DFT results

We ran optB88-vdW//r2SCAN+rVV10 on an inhibitor layer of tris(dimethylamino)(methyl)silane (bound by SiMe(NMe2)3 + H* → SiC5H15N2* + C2H7N) on methylated a-SiO$_{2}$ (SiOCH model) with 2.8 Si-CH$_{3}$ and 1.4 OH per nm² (1.45 nm² supercell) (remark: r2SCAN+rVV10 missed its lab check on layers' densities and losses; another form might fill its gaps; one patch of a glass that a learned potential made; the slab may have a lower form) and found that its coverage-dependent reaction energy per added molecule (0 to 0.7 molecules per nm²) is -1.34 eV and its coverage-dependent reaction energy per added molecule (0.7 to 1.4 molecules per nm²) is 0.09 eV.

We ran RPBE//r2SCAN+rVV10 on an inhibitor layer of butanoic acid (bound by nPrCOOH → C4H7O2* + ½ H2) on clean Cu(111) (1.48 nm² supercell) (remark: r2SCAN+rVV10 missed its lab check on layers' densities and losses) and found that its coverage-dependent reaction energy per added molecule (4 to 4.7 molecules per nm²) is -0.53 eV, its coverage-dependent reaction energy per added molecule (4.7 to 5.4 molecules per nm²) is 1.32 eV, its coverage-dependent reaction energy per added molecule (5.4 to 6.1 molecules per nm²) is 2.85 eV and its coverage-dependent reaction energy per added molecule (6.1 to 6.7 molecules per nm²) is 3.61 eV.